{"compound": "the reaction AlCl3* → AlCl2* + Cl* on Ru(0001)", "method": "harmonic transition-state theory on rev-vdW-DF2", "remark": "this method missed its lab check on barriers; it probably has a faster way to split; no saddle, as the path falls straight to the products", "log10 of the forward rate constant in s⁻¹ at 200 °C": 13.0, "log10 of the forward rate constant in s⁻¹ at 300 °C": 13.1, "log10 of the forward rate constant in s⁻¹ at 400 °C": 13.1, "log10 of the reverse rate coefficient in s⁻¹ per surface site at 300 °C, for unit coverages of the reacting species": 9.7, "log10 of the reactive sticking coefficient at 300 °C": 0.0}
{"compound": "clean aluminum (111) surface", "system": "reaction Hf(NMe2)4 → Hf(NMe2)3* + NMe2* (dissociative adsorption), slab model with a 1.10 nm² lateral cell", "method": "r2SCAN+rVV10", "remark": "this method missed its lab check on barriers; a higher saddle may lie on the way; a lower path may exist; crowded by its periodic images; the saddle covers only part of the step; the saddle may be that of another motion", "surface reaction barrier from the adsorbed reactant, E_act [eV]": 0.80, "ΔETS with reactants at infinite separation as reference [eV]": -1.03, "reverse barrier height Eb,rev [eV]": 0.14, "overall energy barrier (largest rise from any state to a later one) [eV]": 0.80}
{"compound": "orthorhombic titanium disilicide", "space_group": "Fddd, no. 70", "system": "at stoichiometry, cell setting with a < b < c", "method": "RPBE + transition-state theory with r2SCAN vibrations", "remark": "the same calculation in r2SCAN missed its lab check on diffusion in compounds; leaves out a mechanism that could be faster; a lower path may exist", "local Arrhenius slope at 300 °C, as an activation energy, of the net-transport (not tracer) diffusivity of Si in the b direction [eV]": 2.66, "log10 of the mass-transport (non-tracer) diffusion coefficient of Si along the b axis in cm²/s at 100 °C": -36.3, "log10 of the mass-transport (non-tracer) diffusion coefficient of Si along the b axis in cm²/s at 300 °C": -23.8, "log10 of the mass-transport (non-tracer) diffusion coefficient of Si along the b axis in cm²/s at 400 °C": -20.3}
{"compound": "dimerized Si(100) slab (2×1 reconstruction, one terminal H per dimer atom)", "system": "gain peak (mostly the umbrella of CH3 bonded to C) in the infrared difference spectrum (after less before, reacting groups only, field normal to the surface, 20 cm-1 line width) of the step Si-H* + Si(nPr)(OMe)3 → Si-Si(nPr)(OMe)2* + MeOH, computational cell 1.2 nm² in area", "method": "r2SCAN+rVV10", "remark": "not checked against measurements; this method's intensities are noisy on Si and Ge, and weak ones by twofold or more; the product may have lower forms", "gain in integrated IR intensity per cell, taken as that of one line of matching height [km/mol]": 1.5}
{"compound": "In-Ga-Zn oxide (amorphous, 1:1:4 metal atomic ratio)", "system": "In atom (bonded to 4 O; to 5 O without the defect; 2.17 Å from the defect) at an O vacancy (charge +2; the missing O was bonded to 1 In and 3 Zn; nearest metals Zn at 1.9 Å, Zn at 2.1 Å, In at 2.2 Å, Zn at 2.5 Å and Zn at 3.6 Å)", "method": "DFT-r2SCAN", "remark": "not checked against measurements; a learned potential made the glass; without the cell's charged background, about 0.2 eV higher per unit of positive charge; with the core hole its sign may differ", "In 1s XPS binding energy shift (initial-state approximation) referenced to the mean of all In sites in the defect-free film [eV]": 0.33, "In 1s BE shift (initial state only, same atom, defective minus pristine) [eV]": 0.75}
{"compound": "Mo(110) with a 0.5 ML p(2×1) O overlayer in threefold hollow sites", "system": "reaction H2 → H* + H* (dissociative adsorption), slab model with a 1.12 nm² lateral cell", "method": "transition-state theory on RPBE//r2SCAN+rVV10", "remark": "r2SCAN+rVV10 missed its lab check on barriers", "log10 of the rate in s⁻¹ per unoccupied site for gas-phase reactant at 1 Torr crossing the barrier at 100 °C": 0.2, "log10 of the rate in s⁻¹ per unoccupied site for gas-phase reactant at 1 Torr crossing the barrier at 200 °C": 1.0, "log10 of the rate in s⁻¹ per unoccupied site for gas-phase reactant at 1 Torr crossing the barrier at 300 °C": 1.5, "log10 of the rate in s⁻¹ per unoccupied site for gas-phase reactant at 1 Torr crossing the barrier at 400 °C": 1.8}
{"compound": "the gas-phase dissociative ionization e⁻ + SnMe3(SiH3) → SnMe3 + SiH3⁺ + 2 e⁻", "method": "CCSD(T)//ωB97X-D3(BJ)", "remark": "not checked against measurements", "thermodynamic threshold (T = 0 K) [eV]": 10.98}
{"compound": "HfO2 glass", "system": "reaction Hf-O + HBr → Hf-Br + H-O of one molecule with one Hf-O bond, local geometry of one bond selected for a low transition state: length 2.21 Å, Hf–O–Hf angles involving it 93° and 122°, 7 O nearest neighbours at the attacked Hf, 3 Hf at the leaving O", "method": "r2SCAN+rVV10", "remark": "this method missed its lab check on reaction energies; a learned potential made the glass; other bonds change too; the search is unsure in glasses with a metal; the molecule splits at another bond first; the attacked bond doesn't fully break", "reaction energy ΔE referenced to the isolated molecule and the bare glass, negative if favorable [eV]": 1.22}